Calculated properties

Within RPBE on rescaled r²SCAN geometries, the complex of substitutional Mn_Al with off-centre F_Al in aluminum (Al) in Fm3̄m, no. 225 (108-site supercell, 3.41 Å apart, on lattice sites 3.99 Å apart, sharing 2 host neighbours, F beside 3 Al) (remark: the same calculation in r2SCAN missed its lab check on indium's pairs in Cu and Ag; may include binding to the vacancy beside F; may not be converged with the k-mesh) is found to have a binding energy of the complex (positive if association is favoured) of 0.061 eV. Within PBEsol on r²SCAN+rVV10 geometries, a free-standing (110) slab of tetragonal (P42/nmc) Hf₀.₅Zr₀.₅O₂ with 6 cation layers (indexed on a 3.6 × 3.6 × 5.2 Å cell, Hf and Zr in alternate planes, with 1 × (O added as a peroxide) on each face per 26 Å² cell) (remark: not checked against measurements; the bare film is only metastable; it may have no barrier to the lower form; only metastable) is found to have an energy of the peroxide-bearing film minus that of the bare film and the O₂ consumed, per added O of -0.269 eV. Within PBEsol, the band of the C-O stretch of CO bonded to Ru (the higher in wavenumber of 2 such; one mode per cell) at the reacting site after the step Ru(dmbd)(CO)3 → Ru(dmbd)(CO)2* + CO (dmbd = 2,3-dimethylbutadiene) on hydroxylated (0001) surface of α-Al₂O₃ at a bridging OH coverage of 15.3 nm⁻² (1.4 nm² cell) (remark: such values missed their lab check in r2SCAN+rVV10; the product may have lower forms) is found to have a wave number (harmonic) of 1998 cm^-1. A C atom (in C2H6ClSi; bonded to 3 H and Si; one of 2 alike) of reacted SiMe2Cl2 (split into C2H6ClSi (on Hf and O) and Cl (on Hf)) on clean monoclinic HfO₂(1̄11) slab (coverage 0.76 per nm²) was studied in HSE06 ΔSCF on r²SCAN+rVV10 geometries (remark: its lab check passed, but had no case like this; other products may be lower), where its C 1s core ionization energy (relative to the vacuum level of the surface with no adsorbate, calibrated using one experimental peak) equals 289.82 eV. C₂H₅ adsorbate on Ru(0001) predosed with 1.3 cod per square nanometre (1.59 nm² cell, cod: 1,5-cyclooctadiene) was studied in optB88-vdW//rev-vdW-DF2 (remark: the same calculation in rev-vdW-DF2 missed its lab check on clean surfaces), where its formation energy referenced to gas-phase CH₄ and H₂ equals 0.96 eV. Within r²SCAN+rVV10, wurtzite ZnO with Na on 25% of the cation sites and In on 25% of the cation sites (stress-free, one quasi-random Zn24Na12In12O48 cell) is found to have a mass per unit volume of 5.300 g cm⁻³, an effective polar optical phonon frequency in the plane normal to c of 313 cm^-1 and an effective polar optical phonon frequency parallel to the c axis of 259 cm^-1. gaseous Au(NH3) (name: amminegold) was studied in binary-encounter-Bethe (BEB) theory on G0W0 levels//ωB97X-D3(BJ) (remark: not checked against measurements), where its maximum total electron-impact ionization cross section equals 11.8 Å² and its electron impact energy at maximum σ_ion equals 70 eV. A Ru-on-Ti substitution (Ru_Ti) in titanium monosilicide (TiSi) in Pnma, no. 62 was studied in PBEsol on r²SCAN geometries (remark: not checked against measurements), where its defect formation energy of dissolved Ru, chemical potentials fixed by bulk Ru and bulk Ti equals 1.53 eV. the vapor-phase ligand metathesis of SiCl(CH₃)₃ with GeH₄ giving SiHCl(CH₃)₂ and GeH₃CH₃ was studied in CCSD(T)//ωB97X-D3(BJ) (remark: not checked against measurements), where its ΔrH(298 K) equals 21.9 kJ/mol. A N-on-O substitution (N_O) in hafnium silicate (HfSiO₄) in I4₁/amd, no. 141 (net spin 1 μB at charge +2 and 0 μB at charge +1, in a metastable form at charge +1) was studied in DD-r²SCAN (remark: one charge is never the lowest (negative U); the same atoms are lower as another defect; such barriers missed their lab check, and real ones can be far lower), where its classical hole capture barrier at charge +1 from the configuration coordinate diagram equals 0.18 eV and its Eb (Marcus), hole capture, q = +1 equals 0.14 eV. a vacancy on an O site near the interface of SiO₂ with polar-face 4H-SiC (structure model 3) (0.8 Å into the amorphous SiO2 from interface 1, the Si face, (0001), of 4H-SiC against SiO2) was studied in r2SCAN (remark: one site in one model; shallow levels aren't counted), where its lowest-energy charge state throughout the 4H-SiC gap equals 0.00 e. Within r²SCAN+rVV10, Re_4 on clean W-terminated WC(0001) (unreacted with the surface) (remark: this method missed its lab check) is found to have an energy difference between heaped or upright and flat-lying structures (former minus latter) of 1.77 eV. gaseous TeMePh (name: methyl(phenyl)tellurium) was studied in ωB97M-V without VV10//ωB97X-D3(BJ), where its molecular dipole moment equals 1.05 D. Within r2SCAN, a silicon dangling bond back-bonded to three silicon atoms near the interface of HfSiO₄ with Si(001) (0.6 Å into the Si from interface 1, the upper (001) face of Si against HfSiO4, total charge 0, reaction: Si-H + HF → Si-F + H2) (remark: one path at one site in one model; only H's modes are counted, with one too many at the saddle; not checked against measurements) is found to have a ZPE(TS) − ZPE(initial state), H isotope of -0.108 eV, a zero-point energy correction to the forward activation energy, with deuterium of -0.076 eV, a ΔE_ZPE,rev (H) of 0.016 eV, a zero-point energy correction to the reverse barrier for deuterium of 0.011 eV, a reaction-energy shift from zero-point motion for ¹H of -0.124 eV and a ZPE correction to the reaction energy (D) of -0.088 eV. Within LDA, an anatase TiO₂ supercell of 8 formula units with 2 Ti replaced by Er and 1 O vacancy (lowest arrangement found, stress-free, space group P1, the ideal anatase cell's axes a ≤ b) (remark: the same calculation in r2SCAN+rVV10 missed its lab check; the anatase cell is probably only metastable) is found to have a soft phonon frequency for polarization along a of 540 cm^-1, a frequency of the c-polarised soft phonon of 79 cm^-1, a relative contribution of the soft mode to the lattice dielectric constant along a of 0.12, a soft-mode share of the b-axis lattice permittivity of 0.19 and a proportion of the ionic dielectric response along c arising from the soft phonon of 0.11. Within harmonic transition-state theory on RPBE//rev-vdW-DF2, the reaction CH3CH2I* → CH2CH2I* + H* on Ir(111) precovered with 3.1 acac per nm² (1.61 nm² cell, acac: acetylacetonate) (remark: the layer rearranges into a higher form than its reference, and a lower one may exist; an adsorbed state may be short-lived; the layer rearranges into a lower form than its reference; the layer has a lower arrangement that the search missed; the barrier may be too high, as the path starts above the reactants' lowest state; the search may have missed a lower arrangement of the layer) is found to have a 300 °C reverse rate constant per site at unit coverages, log10(k/s⁻¹) of 4.5. Al on In's site next to Zn on In's site in bixbyite In2O3 in Ia-3 (charge 0, spin 1/2, on the In site with 6 O at a mean 2.18 Å and the In site with 6 O at a mean 2.19 Å, about C1 symmetry, nucleus: In with 6 O at 2.12 to 2.24 Å, 2.24 Å from the atom with the most spin) was studied in DD-PBE0 on HSE06 geometries (remark: a lower, rearranged state exists), where its NQCC of ¹¹⁵In equals -161 MHz and its site spin magnetisation (Voronoi-cell integration) equals -0.007 electrons. Within CCSD(T) with measured sublimation enthalpies and rev-vdW-DF2's formation energy of the solid, the reaction 2 NiCp2(g) + 13/4 [AlH(CH3)2]2(g) → Ni2Al3(s) + 7/2 Al(CH3)3(g) + 4 CpH(g) + 5/2 CH4(g) is found to have a ΔH(298 K) of reaction of -2.78 eV. Within r²SCAN on r²SCAN+rVV10 geometries, one He atom in amorphous SiOₓ with x = 1.75 (modelled as Si40O70) (at one cell's bottleneck, in a ring of 7 Si and 7 O atoms, centred 2.07 Å from the nearest atom of the undisturbed glass, closest contact He to O 2.28 Å) (remark: not checked against measurements; the glass is a bond-switching model) is found to have an energy barrier for permeation from the gas phase to the highest saddle point on the most favourable path through the glass of 0.42 eV. A vanadium-on-Zn substitution in indium gallium zinc oxide (ZnInGaO₄) in R3m, no. 160 (ordered model, charge +1, 2 unpaired electrons) was studied in r2SCAN, where its off-center displacement of V equals 0.13 angstrom. Within TASK on r²SCAN geometries, MgZnO2 (Pmc21) with Sb on 12.5% of the Zn sites (2.6×10²¹ cm⁻³) (ordered alloy, periodic array of neutral dopants, at the undoped r2SCAN lattice, site symmetry m, no spin-orbit coupling) (remark: not checked against measurements; the host is distorted throughout the cell; another form is close in energy, and other methods may prefer it) is found to have a shift of the valence band maximum on doping, referenced to the host atomic cores of -0.118 eV, an unfolded spectral weight of the valence band maximum of 83 %, a Sb character at the top of the valence band of 0.2 % and a VBM exchange splitting ΔEex (minority − majority) of 0.021 eV. Within r2SCAN, zinc blende GaN co-doped with 4.17% Li and 4.17% P on the cation sites (stress-free, one quasi-random Ga44Li2P2N48 cell) (remark: the same calculation in HSE06 missed its lab check) is found to have a calculated band-gap energy (counting any defect levels) of 0.8 eV. the H₂O₂-induced oxidation in water of the Ge–Si linkage in a Ge(SiH₃)(OH)₂–SiH₃ cluster representing SiGe (no further explicit waters, etchant at 1 mol/L, an alternative to the lowest path found, multistep oxidation) was studied in r²SCAN-D4/SMD//B3LYP-D4 (remark: this method missed its lab check; ωB97M-V's barriers for Ge and SiGe are far above those from measured etch rates), where its ΔG‡ at 25 °C (maximum rise in G from the reactants or any prior minimum) equals 110.7 kJ/mol. an adsorbed Ni6 cluster on an α-cristobalite SiO₂(101) slab with areal densities of 2.4 nm⁻² for OSi(CH3)3 and 2.4 nm⁻² for OH (lowest form found, unreacted with the surface) was studied in HSE06+D3(BJ)//r²SCAN+rVV10 (remark: the same calculation in r2SCAN+rVV10 missed its lab check; may include a change of the surface itself; an atom lies within the surface; rests on an intact structure that is metastable against reacting with the surface; the program warned about an electronic state), where its average energy per atom needed to remove all atoms of the cluster from the surface to vacuum as free atoms equals 1.95 eV and its fragmentation energy into adsorbed clusters of 4 and 2 atoms equals 1.51 eV. Within r²SCAN+rVV10, N-covered Rh(100) at a coverage of 3.5 N atoms/nm², starting from the clean surface (1.15 nm² cell) (remark: its electronic state is in doubt) is found to have a total number of ruptured back bonds in the cell of 0. one Sn atom on free-standing monolayer 1H-WSe2 with two neighbouring empty Se columns was studied in HSE06+rVV10 on r²SCAN+rVV10 geometries (remark: the same calculation in r2SCAN+rVV10 missed its lab check), where its binding energy at the most stable site, relative to the free atom (positive = bound) equals 3.97 eV, its energy at the top of the pass-through barrier, relative to the atom far from the sheet equals -2.65 eV, its lowest-energy-site energy with respect to an adatom on the pristine monolayer equals -2.99 eV and its energy difference between the penetration transition state and an adatom on the pristine sheet, positive if the transition state is higher equals -1.66 eV. An O atom (bonded to 1 In and 2 Ga; 2.83 Å from the defect) at interstitial H (charge -1; as H on metal; nearest metals Ga at 1.5 Å, Ga at 2.6 Å, Ga at 2.7 Å, In at 2.8 Å and Ga at 3.1 Å) in amorphous In-Ga-O with In:Ga = 1:5 was studied in r2SCAN (remark: such values missed their lab check; a learned potential made the glass; usually not the lowest form at this charge; includes a lasting rearrangement of the glass), where its oxygen-17 quadrupolar coupling C_Q equals 3.05 MHz and its EFG asymmetry parameter η equals 0.43. Within r²SCAN+rVV10, one Ne atom in amorphous Zr2Al2O7 (at one cell's bottleneck, in a ring of 4 Al, 1 Zr and 5 O atoms, centred 0.91 Å from the nearest atom of the undisturbed glass, closest contact Ne to O 2.24 Å, at the transition state) (remark: a learned potential made the glass; bonds of the glass change) is found to have a Bader atomic charge Q(Ne) of -0.06 e, a largest shift in position of a host atom of 1.46 angstrom and a deformation energy of the glass of 2.04 eV. Within PBEsol, the I adatom on the (111) surface of copper (Cu) in Fm3̄m, no. 225 (unreconstructed, with the B step (close-packed, with a triangular microfacet), on the vicinal (332) surface with terraces 11.7 Å wide, one I per 7.6 Å of step, with I in the terrace's middle, in an hcp hollow, bonded to 3 Cu of the terrace) is found to have a Δz above the unrelaxed top layer of the terrace of 2.14 angstrom and a shortest I-Cu interatomic distance of 2.62 angstrom. A Tc-on-Ti substitution (Tc_Ti) in rutile titanium dioxide in P4₂/mnm, no. 136 (charge +1, spin 1, about C2 symmetry, nucleus: O with 2 Ti at 1.95 to 1.96 Å and 1 Tc at 1.99 Å, 1.99 Å from the atom with the most spin, mean of 2 alike) was studied in r²SCAN on HSE06 geometries (remark: the sign means little, as η is near 1), where its eQV_zz/h at the ¹⁷O nucleus equals -2.75 MHz. the reaction Ti(CH3CH(CH2)CH3)CpCl2* → TiCpCl2* + CH3CH(CH2)CH3* on Al-terminated γ-TiAl(110) was studied in RPBE//rev-vdW-DF2 (remark: this method puts whole depositions too far uphill; may include the slab's own magnetism), where its surface reaction energy ΔE, each adsorbate in its own cell equals -1.11 eV. V-substituted β-Ga₂O₃ (C2/m, V on Ga sites, V/(V+Ga) = 8.33 at.%, 3.2×10²¹ cm⁻³) (periodic array of neutral dopants, site beside 6 O, at the undoped r2SCAN lattice, no spin-orbit coupling) was studied in HSE06 on r²SCAN geometries (remark: not checked against measurements), where its calculated mean energy of the second-lowest majority-spin in-gap impurity band relative to the VBM equals 1.68 eV, its calculated lower edge of the second-lowest majority-spin in-gap impurity band relative to the valence band maximum equals 1.63 eV, its calculated upper edge of the second-lowest majority-channel impurity band within the gap, above the valence-band edge equals 1.73 eV, its filling of the second-lowest majority-spin impurity band in the gap equals 100 %, its V-projected weight of the second-lowest majority-spin impurity band within the bandgap equals 80 % and its contribution of the neighbors of V to the second-lowest majority-spin impurity band in the gap equals 13 %.